Calculated properties

r²SCAN with spin-orbit coupling, by independent particles and with the shift to HSE06's gap run on Lu2TeS2 (Immm, No. 71), gap: HSE06, wavelength: 589, thickness: 500 finished: difference in optical absorption threshold between polarizations including spin-orbit interaction = 0.16 eV, α at 589 nm with spin–orbit interaction = 0 per μm, maximum theoretical photovoltaic efficiency of a 500 nm thick absorber layer including spin-orbit coupling = 6.1 %, independent-particle electronic dielectric constant ε∞ with SOC = 6.53
r²SCAN with spin-orbit coupling, by independent particles and with the shift to HSE06's gap run on Li6Zn2In4Ga8Se12S5 (P3m1), gap: HSE06, wavelength: 589, thickness: 500 finished: difference in optical absorption threshold between polarizations including spin-orbit interaction = 1.07 eV, maximum theoretical photovoltaic efficiency of a 500 nm thick absorber layer including spin-orbit coupling = 23.0 %, independent-particle electronic dielectric constant ε∞ with SOC = 6.62